Calculated properties

PBEsol+DMFT run on layered perovskite Sr2RuO4 [I4/mmm], Ca substituting for Ru, 1 in 5 finished: highest long-lived on-site d-electron moment in the paramagnetic (PM) phase = 1.513 μB, max. d-shell μ_inst = 2.091 μB